Simulation summary

| Formula | Space group | Case | Theory | Remark | Result |
|---|---|---|---|---|---|
| Hf2Zr2S5Se3 | No. 8 | - | PET-OMAD-S+D3(BJ) (machine-learned potential) | - | wavenumber of the lowest-lying optical phonon at the Brillouin zone centre (negative if imaginary) 49.49 1/cm |
| YScGa2O6 | No. 146 | - | DFT-PBEsol | - | effective mass of electrons 0.39 mₑ |
| CdZnO2 | No. 160 | - | DFT-PBE | doubtful: the gap is so narrow that the bands may be crossed or inverted | calculated energy gap 0.0 eV |
| CaLaAlO4 | No. 107 | (100) facet, slab thickness = 7.4 Å | DFT-r2SCAN | - | average nearest-neighbor distance 2.012 Å; slab thickness between the outermost nuclei 6.015 Å; min. internuclear distance 1.780 Å |
| K2ClBr | No. 166 | Se_Cl center, x_Se = 25% | revPBE+D3 | - | net spin magnetization integrated over the cell 1 Bohr magnetons; maximum local spin moment 0.897 Bohr magnetons |
| HfSiO4 | No. 65 | (010) facet, slab thickness = 9.8 Å | BLYP | - | calculated lowest direct band-gap energy E_dir 1.081 eV |
| Pt6SiGe2 | No. 174 | - | BLYP | doubtful: it includes the strain energy of another functional's geometry | excess enthalpy over a mechanical mixture of P-62m Pt2Ge and P-62m Pt2Si -1.395 meV per atom |
| Cu3TaTe3Se | No. 160 | - | DFT-PBEsol | - | atomic volume 24 A^3/atom |